Computed values

Within DFT-PBEsol, Cr substituting for Sn in ZnSnSb2 in I-42d (1 in 8) (remark: doubtful: the moment doesn't fit the electron count, so bands are partly filled on this k-mesh) is found to have a theoretical gap between filled and empty levels of 0.000 eV. a β-RbCrCl₃(100) slab (12.0 Å thick) was studied in r2SCAN+rVV10 (remark: not the ground state), where its ionization potential equals 3.75 eV. Within mBEEF, the (010) surface of AgAlS2 in Pna21 (3.9 Å film) is found to have an ionization potential of 6.65 eV. Within DFT-HSE06, a ζ-V₄C₃(101̄1) slab (5.0 Å thick) is found to have a work function of 4.87 eV. Ag substituting for Cu in Y2CuAl3 in P3m1 (1 in 4) was studied in DFT-r2SCAN, where its lattice constant a equals 4.471 Å, its lattice constant c equals 7.236 Å, its mean distance from the doped site to its 10 nearest neighbours equals 2.994 Å and its change in volume per atom equals 1.213 %. A neutral Se vacancy (next to 2 Al and 1 Ga) in GaAlSSe2 in Cc (30-atom cell, from the pure elements) was studied in DFT-r2SCAN, where its formation energy equals 3.45 eV. Within DFT-r2SCAN, MgLi₂SiSe₄ in #121 is found to have a hole mass (harmonic mean over directions) of 1.302 m_e, a shear modulus (Hill average) of 17.03 GPa, a Young's modulus (Hill average) of 44.55 GPa, an elastic constant C11 of 58.04 GPa, an elastic constant C12 of 37.22 GPa and an elastic constant C13 of 28.64 GPa. Within rMS-RPBEl, a (111) slab of VPd₃ (thickness ~11 Å, Pt replacing the outermost Pd atoms) is found to have a magnetic moment of 0.25 μB/atom. Te replacing Se (site 1 of 3) in Cu₃SbSe₄ in #31 (1 out of 16) was studied in r2SCAN+SOC (remark: doubtful: it includes the strain energy of another functional's geometry), where its substitution energy equals 0.41 eV. A neutral N interstitial in La8SiSb5 in I-4 (28-atom cell) was studied in DFT-r2SCAN, where its density of states within about 0.4 eV of the Fermi level equals 0.765 states/eV per atom. Within DFT-r2SCAN, BaCu₂Ga₅ in #71 is found to have a lattice constant a of 4.165 Å, a lattice constant b of 7.118 Å and a lattice constant c of 10.10 Å. a FeCo₂(001) slab in #12 (15.8 Å thick) was studied in DFT-HSE06, where its density of states within about 0.2 eV of the Fermi level equals 0.326 states/eV per atom, its spin polarisation near the Fermi level equals -28.85 % and its largest spin moment on one atom equals 3.168 μB.